Simulation summary

r2SCAN+rVV10 run on Br2 adsorbed on the clean NiSi(010) surface, indexed in the Pnma setting with b shortest, coverage 0.89 per nm², reacted: split into 2 × Br (on Si), 1 Br-Br bond opened (remark: the thin slab distorts; the surface is metastable, as it has a lower form) finished: ΔEc,nl on adsorption (nonlocal dispersion term) = -0.29 eV
r2SCAN+rVV10 run on InMe3 adsorbed on bare rutile SnO2(110), coverage 0.78 per nm², reacted: split into InC2H6 (on O) and CH3 (on O), 1 In-C bond opened (remark: electrons probably enter the slab's conduction band, so it's sensitive to the cell and method) finished: ΔEc,nl on adsorption (nonlocal dispersion term) = -0.46 eV
r2SCAN+rVV10 run on RuCp2 adsorbed on bare α-MoO3(010), coverage 0.77 per nm², intact (remark: the gap nearly closes, so it's sensitive to the cell and method) finished: ΔEc,nl on adsorption (nonlocal dispersion term) = -0.42 eV
r2SCAN+rVV10 run on H2S on clean AlN(10-10), coverage 1.08 per nm², reacted: split into SH (on Al) and H (on N), 1 S-H bond opened finished: ΔEc,nl on adsorption (nonlocal dispersion term) = -0.15 eV
r2SCAN+rVV10 run on atomic F adsorbed on 4H-SiC(0001), with one OH on each top Si atom, coverage 1.02 per nm² (remark: a self-trapped state could be lower; the gap nearly closes, so it's sensitive to the cell and method; an idealized termination) finished: ΔEc,nl on adsorption (nonlocal dispersion term) = -0.06 eV, change in vibrational zero-point energy (ZPE) due to adsorption = 0.05 eV, highest normal-mode wavenumber of the adsorbate in the harmonic approximation = 338 cm-1
r2SCAN+rVV10 run on Br2/NH-terminated TiN(111), NH filling the next N layer, coverage 1.08 per nm², reacted: split into Br (on Ti) and Br (unbound), 1 Br-Br bond opened (remark: an idealized termination) finished: ΔEc,nl on adsorption (nonlocal dispersion term) = -0.15 eV
r2SCAN+rVV10 run on Cl2 on clean RuAl(110), coverage 1.00 per nm², reacted: split into 2 × Cl (on Al and Ru), 1 Cl-Cl bond opened finished: ΔEc,nl on adsorption (nonlocal dispersion term) = -0.31 eV
r2SCAN+rVV10 run on HCl adsorbed on the bare (10-10) facet of Ru, coverage 1.09 per nm², reacted: split into Cl (on Ru) and H (on Ru), 1 Cl-H bond opened finished: ΔEc,nl on adsorption (nonlocal dispersion term) = -0.21 eV
r2SCAN+rVV10 run on W(NtBu)2(NMe2)2 adsorbed on bare Si(100), with buckled dimers (p(2×2)), coverage 0.42 per nm², intact (remark: the gap nearly closes, so it's sensitive to the cell and method) finished: ΔEc,nl on adsorption (nonlocal dispersion term) = -1.06 eV
r2SCAN+rVV10 run on F2 adsorbed on bare Mo(110), coverage 0.89 per nm², reacted: split into 2 × F (on Mo), 1 F-F bond opened finished: ΔEc,nl on adsorption (nonlocal dispersion term) = -0.16 eV
r2SCAN+rVV10 run on atomic H adsorbed on bare wurtzite ZnO(10-10), coverage 0.75 per nm² (remark: a self-trapped state could be lower; the gap nearly closes, so it's sensitive to the cell and method) finished: ΔEc,nl on adsorption (nonlocal dispersion term) = -0.06 eV, change in vibrational zero-point energy (ZPE) due to adsorption = 0.31 eV, highest normal-mode wavenumber of the adsorbate in the harmonic approximation = 3658 cm-1
r2SCAN+rVV10 run on NH2 adsorbed on hydroxylated bixbyite In2O3(111), with 3.4 bridging OH per nm², coverage 0.56 per nm², intact (remark: a self-trapped state could be lower; the gap nearly closes, so it's sensitive to the cell and method; a bond of the surface opens) finished: ΔEc,nl on adsorption (nonlocal dispersion term) = -0.16 eV, change in vibrational zero-point energy (ZPE) due to adsorption = 0.27 eV, highest normal-mode wavenumber of the adsorbate in the harmonic approximation = 3477 cm-1
r2SCAN+rVV10 run on Br2/cubic TaN(100) adsorption system (bare surface, distorted), coverage 0.65 per nm², reacted: split into 2 × Br (on Ta), 1 Br-Br bond opened (remark: the thin slab distorts; the surface is metastable, as it has a lower form) finished: ΔEc,nl on adsorption (nonlocal dispersion term) = -0.32 eV
r2SCAN+rVV10 run on atomic H adsorbed on GaN(10-10), with one OH on each top Ga and one H on each top N, coverage 1.01 per nm² (remark: a self-trapped state could be lower; the gap nearly closes, so it's sensitive to the cell and method) finished: ΔEc,nl on adsorption (nonlocal dispersion term) = -0.06 eV, change in vibrational zero-point energy (ZPE) due to adsorption = 0.31 eV, highest normal-mode wavenumber of the adsorbate in the harmonic approximation = 3572 cm-1
r2SCAN+rVV10 run on SiI4 adsorbed on the bare (110) facet of W, coverage 0.88 per nm², reacted: split into Si (on W) and 4 × I (on W), 4 I-Si bonds opened finished: ΔEc,nl on adsorption (nonlocal dispersion term) = -1.25 eV
r2SCAN+rVV10 run on XeF2 adsorbed on bare NiAl(110), coverage 1.08 per nm², reacted: split into Xe (unbound) and 2 × F (on Al), 2 Xe-F bonds opened finished: ΔEc,nl on adsorption (nonlocal dispersion term) = -0.21 eV
r2SCAN+rVV10 run on GeCl4 adsorbed on the bare (111) facet of Rh, coverage 1.01 per nm², reacted: split into Ge (on Rh) and 4 × Cl (on Rh), 4 Ge-Cl bonds opened finished: ΔEc,nl on adsorption (nonlocal dispersion term) = -0.93 eV
r2SCAN+rVV10 run on HF on clean RuO2(110), coverage 0.85 per nm², reacted: split into F (on Ru) and H (on O), 1 F-H bond opened (remark: the slab's magnetism is unchecked; the slab's magnetism is probably much exaggerated) finished: ΔEc,nl on adsorption (nonlocal dispersion term) = -0.12 eV
r2SCAN+rVV10 run on SiH4 adsorbed on the bare (111) facet of Ni, coverage 1.20 per nm², reacted: split into SiH3 (on Ni) and H (on Ni), 1 Si-H bond opened finished: ΔEc,nl on adsorption (nonlocal dispersion term) = -0.30 eV
r2SCAN+rVV10 run on HfCp(NMe2)3 adsorbed on bare monoclinic WO3(001), coverage 0.92 per nm², intact (remark: the gap nearly closes, so it's sensitive to the cell and method) finished: ΔEc,nl on adsorption (nonlocal dispersion term) = -0.84 eV
r2SCAN+rVV10 run on BrF3 adsorbed on the bare (111) facet of Cu, coverage 1.14 per nm², reacted: split into Br (on Cu) and 3 × F (on Cu), 3 Br-F bonds opened finished: ΔEc,nl on adsorption (nonlocal dispersion term) = -0.39 eV